{"compound": "CaFe4Al8", "space_group": "#139", "method": "r²SCAN", "electrons per atom (filled shells, Fe 3d)": 6.9, "band centre from the Fermi level (filled shells, Fe 3d) [eV]": -2.36, "electrons per atom (filled shells, Al 3p)": 2.4, "band centre from the Fermi level (filled shells, Al 3p) [eV]": -3.71}
{"compound": "Sr3BiTe4", "space_group": "#139", "method": "r2SCAN+rVV10", "electrons per atom (filled shells, Bi 6s)": 2.0, "band centre from the Fermi level (filled shells, Bi 6s) [eV]": -11.51, "electrons per atom (filled shells, Bi 6p)": 2.9, "electrons per atom (filled shells, Te 5s)": 1.8, "band centre from the Fermi level (filled shells, Te 5s) [eV]": -11.64, "electrons per atom (filled shells, Te 5p)": 5.1}
{"compound": "Hf5AuSb3", "space_group": "#193", "method": "r²SCAN", "electrons per atom (filled shells, Sb 5p)": 3.5, "band centre from the Fermi level (filled shells, Sb 5p) [eV]": -4.06}
{"compound": "Sc2Nb3Si3", "space_group": "#38", "method": "r²SCAN", "electrons per atom (filled shells, Sc 3d)": 1.9, "band centre from the Fermi level (filled shells, Sc 3d) [eV]": -1.75, "electrons per atom (filled shells, Nb 4d)": 4.4, "band centre from the Fermi level (filled shells, Nb 4d) [eV]": -2.32, "electrons per atom (filled shells, Si 3p)": 3.0, "band centre from the Fermi level (filled shells, Si 3p) [eV]": -3.07}
{"compound": "SrMg2In3", "space_group": "Cmcm", "method": "r²SCAN", "electrons per atom (filled shells, In 5s)": 1.4, "band centre from the Fermi level (filled shells, In 5s) [eV]": -5.49, "electrons per atom (filled shells, In 5p)": 2.8, "band centre from the Fermi level (filled shells, In 5p) [eV]": -2.35}
{"compound": "Sr4AlBi4", "space_group": "#137", "method": "r2SCAN+rVV10", "electrons per atom (filled shells, Al 3p)": 2.1, "electrons per atom (filled shells, Bi 6s)": 1.8, "band centre from the Fermi level (filled shells, Bi 6s) [eV]": -10.08, "electrons per atom (filled shells, Bi 6p)": 4.4, "band centre from the Fermi level (filled shells, Bi 6p) [eV]": -1.26}
{"compound": "BaAu3Al", "space_group": "#71", "method": "r²SCAN", "electrons per atom (filled shells, Ba 5p)": 6.0, "band centre from the Fermi level (filled shells, Ba 5p) [eV]": -14.06, "electrons per atom (filled shells, Au 5d)": 9.7, "band centre from the Fermi level (filled shells, Au 5d) [eV]": -4.72, "electrons per atom (filled shells, Al 3p)": 2.6, "band centre from the Fermi level (filled shells, Al 3p) [eV]": -3.16}
{"compound": "Y2Ir3Ge5", "space_group": "#36", "method": "r²SCAN", "electrons per atom (filled shells, Y 4d)": 2.2, "band centre from the Fermi level (filled shells, Y 4d) [eV]": -3.07, "electrons per atom (filled shells, Ir 5d)": 8.1, "band centre from the Fermi level (filled shells, Ir 5d) [eV]": -3.00, "electrons per atom (filled shells, Ge 4s)": 1.4, "band centre from the Fermi level (filled shells, Ge 4s) [eV]": -9.00}
{"compound": "ScZr4In5", "space_group": "P4/mmm", "method": "r²SCAN", "electrons per atom (filled shells, In 5p)": 2.3, "band centre from the Fermi level (filled shells, In 5p) [eV]": -2.73}
{"compound": "ZrMnAl", "space_group": "#74", "method": "r²SCAN", "electrons per atom (filled shells, Zr 4d)": 3.1, "band centre from the Fermi level (filled shells, Zr 4d) [eV]": -1.71, "electrons per atom (filled shells, Mn 3d)": 5.6, "band centre from the Fermi level (filled shells, Mn 3d) [eV]": -2.66, "electrons per atom (filled shells, Al 3p)": 2.6, "band centre from the Fermi level (filled shells, Al 3p) [eV]": -2.89}
{"compound": "RbHgFe2Cl8", "space_group": "#12", "method": "r2SCAN+U+rVV10", "electrons per atom (filled shells, Rb 4p)": 6.0, "band centre from the valence band top (filled shells, Rb 4p) [eV]": -10.28, "electrons per atom (filled shells, Hg 5d)": 10, "band centre from the valence band top (filled shells, Hg 5d) [eV]": -5.94, "electrons per atom (filled shells, Fe 3d)": 5.9, "band centre from the valence band top (filled shells, Fe 3d) [eV]": -6.65}
{"compound": "HfMnRuPt", "space_group": "#216", "method": "r²SCAN", "electrons per atom (filled shells, Pt 5d)": 8.9, "band centre from the Fermi level (filled shells, Pt 5d) [eV]": -4.58}
{"compound": "Ca2MgAl", "space_group": "#225", "method": "r²SCAN", "electrons per atom (filled shells, Al 3p)": 3.6, "band centre from the Fermi level (filled shells, Al 3p) [eV]": -1.24}
{"compound": "Cs2NaFe(CN)6", "space_group": "#14", "method": "r²SCAN", "electrons per atom (filled shells, N 2p)": 3.6, "band centre from the valence band top (filled shells, N 2p) [eV]": -2.74}
{"compound": "Co4Ni2Ir3", "space_group": "#12", "method": "r²SCAN", "electrons per atom (filled shells, Co 3d)": 7.7, "band centre from the Fermi level (filled shells, Co 3d) [eV]": -2.83, "electrons per atom (filled shells, Ni 3d)": 8.8, "band centre from the Fermi level (filled shells, Ni 3d) [eV]": -2.27, "electrons per atom (filled shells, Ir 5d)": 8.0, "band centre from the Fermi level (filled shells, Ir 5d) [eV]": -3.67}
{"compound": "NH4Au(SCN)2", "space_group": "C2/c", "method": "r2SCAN+rVV10", "electrons per atom (filled shells, Au 5d)": 9.6, "band centre from the valence band top (filled shells, Au 5d) [eV]": -3.06, "electrons per atom (filled shells, C 2p)": 2.2, "band centre from the valence band top (filled shells, C 2p) [eV]": -4.81, "electrons per atom (filled shells, N 2p)": 3.8, "band centre from the valence band top (filled shells, N 2p) [eV]": -5.75}
{"compound": "LaMg5", "space_group": "#65", "method": "r²SCAN", "electrons per atom (filled shells, La 5d)": 3.5, "band centre from the Fermi level (filled shells, La 5d) [eV]": -1.24, "electrons per atom (filled shells, La 4f)": 0.1, "band centre from the Fermi level (filled shells, La 4f) [eV]": -0.81}
{"compound": "Co5Zn2GaB2", "space_group": "#127", "method": "r²SCAN", "electrons per atom (filled shells, Ga 4p)": 2.6, "band centre from the Fermi level (filled shells, Ga 4p) [eV]": -4.12, "electrons per atom (filled shells, B 2p)": 2.8, "band centre from the Fermi level (filled shells, B 2p) [eV]": -4.71}
{"compound": "Li2Ag(CO3)2", "space_group": "P-1", "method": "r²SCAN", "electrons per atom (filled shells, Ag 4d)": 9.4, "band centre from the valence band top (filled shells, Ag 4d) [eV]": -2.93, "electrons per atom (filled shells, C 2p)": 1.4, "band centre from the valence band top (filled shells, C 2p) [eV]": -6.62, "electrons per atom (filled shells, O 2p)": 4.8, "band centre from the valence band top (filled shells, O 2p) [eV]": -3.81}
{"compound": "MnP2O7", "space_group": "#14", "method": "r2SCAN+U", "electrons per atom (filled shells, Mn 3d)": 4.7, "band centre from the valence band top (filled shells, Mn 3d) [eV]": -4.24, "electrons per atom (filled shells, P 3p)": 1.1, "band centre from the valence band top (filled shells, P 3p) [eV]": -5.39, "electrons per atom (filled shells, O 2p)": 5.0, "band centre from the valence band top (filled shells, O 2p) [eV]": -3.02}
{"compound": "NpCoGe2", "space_group": "#63", "method": "r²SCAN", "electrons per atom (filled shells, Ge 4s)": 1.3, "band centre from the Fermi level (filled shells, Ge 4s) [eV]": -8.94, "electrons per atom (filled shells, Ge 4p)": 2.7, "band centre from the Fermi level (filled shells, Ge 4p) [eV]": -3.25}
{"compound": "Cs3PSe4", "space_group": "Pnma", "method": "r2SCAN+rVV10", "electrons per atom (filled shells, Cs 5p)": 6.0, "band centre from the valence band top (filled shells, Cs 5p) [eV]": -7.89, "electrons per atom (filled shells, P 3p)": 2.9, "electrons per atom (filled shells, Se 4p)": 4.8, "band centre from the valence band top (filled shells, Se 4p) [eV]": -1.36}
{"compound": "CoPt2", "space_group": "I4/mmm", "method": "r²SCAN", "electrons per atom (filled shells, Co 3d)": 7.6, "band centre from the Fermi level (filled shells, Co 3d) [eV]": -2.88, "electrons per atom (filled shells, Pt 5d)": 9.0, "band centre from the Fermi level (filled shells, Pt 5d) [eV]": -3.52}
{"compound": "Rb4VS4", "space_group": "#137", "method": "r2SCAN+rVV10", "electrons per atom (filled shells, Rb 4p)": 6.0, "band centre from the valence band top (filled shells, Rb 4p) [eV]": -11.76, "electrons per atom (filled shells, V 3d)": 3.7, "band centre from the valence band top (filled shells, V 3d) [eV]": -2.94, "electrons per atom (filled shells, S 3p)": 5.0, "band centre from the valence band top (filled shells, S 3p) [eV]": -2.74}